Computed values

Task: estimate the r²SCAN+rVV10 result for SrCeAgSe2S (Cmcm).
Answer: mean atoms-in-molecules (AIM) basin volume for Ag 20.1 Å3, mean atoms-in-molecules (AIM) basin volume for Sr 19.7 Å3, mean atoms-in-molecules (AIM) basin volume for Ce 20.2 Å3, mean atoms-in-molecules (AIM) basin volume for Se 33.4 Å3 and mean atoms-in-molecules (AIM) basin volume for S 26.8 Å3

Q: What does r2SCAN give for HfMoZn4 (F-43m)?
A: The mean atoms-in-molecules (AIM) basin volume for Hf is 14.4 Å3, the mean atoms-in-molecules (AIM) basin volume for Mo is 19.2 Å3 and the mean atoms-in-molecules (AIM) basin volume for Zn is 13.7 Å3.

Q: What does r²SCAN+rVV10 give for Tl3LaPu2S6 (C2/m)?
A: The mean atoms-in-molecules (AIM) basin volume for Tl is 30.7 Å3, the mean atoms-in-molecules (AIM) basin volume for La is 21.2 Å3, the mean atoms-in-molecules (AIM) basin volume for Pu is 20.6 Å3 and the mean atoms-in-molecules (AIM) basin volume for S is 29.3 Å3.

Q: What does r2SCAN give for NiInZrS3 (P-1)?
A: The mean atoms-in-molecules (AIM) basin volume for Ni is 12.1 Å3, the mean atoms-in-molecules (AIM) basin volume for In is 25.7 Å3, the mean atoms-in-molecules (AIM) basin volume for Zr is 12.5 Å3 and the mean atoms-in-molecules (AIM) basin volume for S is 24.9 Å3.

Task: estimate the r2SCAN result for Cu2InAlSe4 (I-42m).
Answer: mean atoms-in-molecules (AIM) basin volume for Cu 15.4 Å3, mean atoms-in-molecules (AIM) basin volume for In 20.8 Å3, mean atoms-in-molecules (AIM) basin volume for Al 6.6 Å3 and mean atoms-in-molecules (AIM) basin volume for Se 31.5 Å3

Q: What does r2SCAN give for Rb4CuF7 (C2/m)?
A: The mean atoms-in-molecules (AIM) basin volume for Rb is 25.8 Å3, the mean atoms-in-molecules (AIM) basin volume for Cu is 7.2 Å3 and the mean atoms-in-molecules (AIM) basin volume for F is 16.0 Å3.

Q: What does r2SCAN give for Mn3Au7 (C2/m)?
A: The mean atoms-in-molecules (AIM) basin volume for Mn is 11.3 Å3 and the mean atoms-in-molecules (AIM) basin volume for Au is 19.3 Å3.

Q: What does r2SCAN give for LiGdAu2 (P6_3/mmc)?
A: The mean atoms-in-molecules (AIM) basin volume for Li is 3.5 Å3, the mean atoms-in-molecules (AIM) basin volume for Gd is 18.5 Å3 and the mean atoms-in-molecules (AIM) basin volume for Au is 29.9 Å3.

Task: estimate the r²SCAN+rVV10 result for Y4SiAsTe2 (P2/m).
Answer: mean atoms-in-molecules (AIM) basin volume for Y 16.4 Å3, mean atoms-in-molecules (AIM) basin volume for Si 35.1 Å3, mean atoms-in-molecules (AIM) basin volume for As 34.4 Å3 and mean atoms-in-molecules (AIM) basin volume for Te 40.2 Å3

Task: estimate the r2SCAN result for V2NiSi (P4/mmm).
Answer: mean atoms-in-molecules (AIM) basin volume for V 10.3 Å3, mean atoms-in-molecules (AIM) basin volume for Ni 13.2 Å3 and mean atoms-in-molecules (AIM) basin volume for Si 14.9 Å3

Task: estimate the r2SCAN result for LiBaEuO3 (Cmcm).
Answer: mean atoms-in-molecules (AIM) basin volume for Li 2.8 Å3, mean atoms-in-molecules (AIM) basin volume for Ba 24.2 Å3, mean atoms-in-molecules (AIM) basin volume for Eu 15.3 Å3 and mean atoms-in-molecules (AIM) basin volume for O 16.3 Å3

Task: estimate the r2SCAN result for LuCo5P3 (Pnma).
Answer: mean atoms-in-molecules (AIM) basin volume for Lu 12.5 Å3, mean atoms-in-molecules (AIM) basin volume for Co 10.4 Å3 and mean atoms-in-molecules (AIM) basin volume for P 13.9 Å3

Task: estimate the r2SCAN result for Rb2La2IrO7 (R-3c).
Answer: mean atoms-in-molecules (AIM) basin volume for Rb 22.0 Å3, mean atoms-in-molecules (AIM) basin volume for La 18.9 Å3, mean atoms-in-molecules (AIM) basin volume for Ir 10.4 Å3 and mean atoms-in-molecules (AIM) basin volume for O 14.0 Å3

Q: What does r2SCAN give for HfNb2Mn (Immm)?
A: The mean atoms-in-molecules (AIM) basin volume for Hf is 15.3 Å3, the mean atoms-in-molecules (AIM) basin volume for Nb is 17.7 Å3 and the mean atoms-in-molecules (AIM) basin volume for Mn is 16.9 Å3.

Q: What does r²SCAN+U give for FeAuO3 (C2/m)?
A: The mean atoms-in-molecules (AIM) basin volume for Fe is 8.8 Å3, the mean atoms-in-molecules (AIM) basin volume for Au is 16.0 Å3 and the mean atoms-in-molecules (AIM) basin volume for O is 12.5 Å3.

Task: estimate the r2SCAN result for lead(II) phosphate (Pb3(PO4)2) (C2/c).
Answer: mean atoms-in-molecules (AIM) basin volume for Pb 22.2 Å3, mean atoms-in-molecules (AIM) basin volume for P 2.9 Å3 and mean atoms-in-molecules (AIM) basin volume for O 15.7 Å3

Q: What does r²SCAN+rVV10 give for C11H17NO5 (P2_1)?
A: The mean atoms-in-molecules (AIM) basin volume for C is 7.7 Å3, the mean atoms-in-molecules (AIM) basin volume for H is 6.5 Å3, the mean atoms-in-molecules (AIM) basin volume for O is 14.3 Å3 and the mean atoms-in-molecules (AIM) basin volume for N is 22.3 Å3.

Q: What does r²SCAN+rVV10 give for Sb3Se4 (C2/m)?
A: The mean atoms-in-molecules (AIM) basin volume for Sb is 24.1 Å3 and the mean atoms-in-molecules (AIM) basin volume for Se is 32.4 Å3.

Task: estimate the r2SCAN result for Ca2(O2)Cl3 (C2/m).
Answer: mean atoms-in-molecules (AIM) basin volume for Ca 13.0 Å3, mean atoms-in-molecules (AIM) basin volume for O 15.0 Å3 and mean atoms-in-molecules (AIM) basin volume for Cl 32.5 Å3

Q: What does r2SCAN give for BaSrSiO4 (P212121)?
A: The mean atoms-in-molecules (AIM) basin volume for Ba is 23.0 Å3, the mean atoms-in-molecules (AIM) basin volume for Sr is 16.3 Å3, the mean atoms-in-molecules (AIM) basin volume for Si is 2.8 Å3 and the mean atoms-in-molecules (AIM) basin volume for O is 15.4 Å3.

Task: estimate the r2SCAN result for Zr2TiSn (P4/mmm).
Answer: mean atoms-in-molecules (AIM) basin volume for Zr 19.5 Å3, mean atoms-in-molecules (AIM) basin volume for Ti 16.0 Å3 and mean atoms-in-molecules (AIM) basin volume for Sn 30.2 Å3

Q: What does r²SCAN+U give for AgFeF5 (C2/c)?
A: The mean atoms-in-molecules (AIM) basin volume for Ag is 17.3 Å3, the mean atoms-in-molecules (AIM) basin volume for Fe is 7.1 Å3 and the mean atoms-in-molecules (AIM) basin volume for F is 14.6 Å3.

Task: estimate the r2SCAN result for La5Ni2Zn (I4/mcm).
Answer: mean atoms-in-molecules (AIM) basin volume for La 27.4 Å3, mean atoms-in-molecules (AIM) basin volume for Ni 23.7 Å3 and mean atoms-in-molecules (AIM) basin volume for Zn 31.6 Å3

Task: estimate the r2SCAN result for Ni9In2Sb (P4/mmm).
Answer: mean atoms-in-molecules (AIM) basin volume for Ni 11.9 Å3, mean atoms-in-molecules (AIM) basin volume for In 14.1 Å3 and mean atoms-in-molecules (AIM) basin volume for Sb 16.0 Å3